Simulation summary

HCl on clean Mo(110), associative (non-dissociative) adsorption at 0.89 nm⁻²; r2SCAN+rVV10 (remark: at best metastable, as a reacted form is lower in r2SCAN+rVV10); shortest bond from adsorbate Cl to surface Mo 2.67 Å; largest change in Cl–H bond distance upon adsorption 0.017 Å